{"compound": "CrIrO4", "space_group": "Cmmm", "method": "r2SCAN+U", "remark": "the magnetic order is undecided", "largest site-resolved magnetic moment [μB]": 2.20, "volume magnetization μ0M [T]": 0.31, "abs((N_↑ − N_↓)/(N_↑ + N_↓)) at EF [%]": 1, "energy by which FM order is favored over the best competing order [meV per magnetic atom]": 3}